DFT results

formula & space group & system & theory & remark & result \\
\hline
N at the coincidence interface of Mo(110) with Ta-terminated WC-type TaN(0001) & - & one solute atom per 1.05 nm², matched at 15:14 surface cells, rotated by 0.4°, TaN strained by 1.4% and -0.7% & RPBE & the same calculation in r2SCAN missed its lab check; an idealized interface, with no sites tried inside the TaN & Rice-Wang ΔW_sep per solute, solute retained on the cleaved TaN surface (< 0 embrittling) -1.22 eV \\
O vacancy near the interface of SiO2 on 4H-SiC, polar (0001)/(000-1) faces & - & 0.9 Å into the amorphous SiO2 from interface 1, the Si face, (0001), of 4H-SiC against SiO2 & TASK & one site in one model; a metastable level in HSE06; the same calculation in HSE06 missed its lab check & E_t − E_v (+2/+1), 4H-SiC 0.19 eV \\
gas-phase electron-impact dissociative ionization CHBr3 + e⁻ → H⁺ + CBr3 + 2e⁻ & - & - & B2GP-PLYP-D3(BJ)//ωB97X-D3(BJ) & this method's mean absolute error is over its lab check's limit & 0 K thermochemical threshold energy 17.46 eV \\
Pt(111) (clean surface) & - & MoO2Cl2 adsorbed on a full inhibitor layer of ethanol (bound by EtOH → C2H5O* + ½ H2; 4.2 per nm²), less one molecule per cell,, 1.67 nm² cell & r2SCAN+rVV10 & not checked against measurements & molecular E_ads, negative for exothermic adsorption -1.12 eV \\
neutral Cu atom interacting with a neutral Pb atom in vacuum & - & lowest electronic state found, classical scattering by the repulsive part of the potential, by centre-of-mass energy & scalar-relativistic ωB97M-V & not checked against measurements & momentum transfer cross-section σ_mt at a collision energy of 100 eV 4.74 Å²; momentum transfer cross-section σ_mt at a collision energy of 300 eV 3.08 Å²; momentum transfer cross-section σ_mt at a collision energy of 1000 eV 1.73 Å²; momentum transfer cross-section σ_mt at a collision energy of 3000 eV 0.959 Å² \\
a-SiO2 with an OH site density of 4.1 sites/nm² & - & reaction O-[C3H9Si]* + MoOF4 → O-MoOF3* + [C3H9Si]F at a full inhibitor layer of (dimethylamino)trimethylsilane (bound by SiMe3(NMe2) + H* → SiC3H9* + C2H7N; 2.8 per nm²), 1.45 nm² cell & rev-vdW-DF2//r2SCAN+rVV10 & not checked against measurements; one patch of a glass that a learned potential made; the slab has a lower form & E(adsorbed products) − E(separated reactants) -0.65 eV \\
MgCo6Ge6 & P6/mmm & r2SCAN structure & LAK + Boltzmann transport with a constant relaxation time & the same calculation in r2SCAN missed its lab check on Hall coefficients for a constant mean free path; so anisotropic that a polycrystal's value can lie far from the mean & ordinary Hall coefficient R_0 at 295 K in a weak field parallel to a (negative for electron-like carriers) 2.20 ×10⁻¹⁰ m³/C; ordinary Hall resistivity per unit field ρ_H/B at 295 K for weak B along c (negative for electron-like conduction) -10.1 ×10⁻¹⁰ m³/C; ordinary R_H at 295 K (low-field limit, directional average, negative if electron-like) -1.88 ×10⁻¹⁰ m³/C \\
amorphous Ga-Zn-O with Ga:Zn = 1:1 & - & Zn atom (bonded to 4 O at 1.92 to 2.16 Å), defect-free, quenched sample 1 & LAK on r2SCAN geometries & such values missed their lab check; a learned potential made the glass & electric quadrupole interaction constant C_Q(⁶⁷Zn) 26.6 MHz \\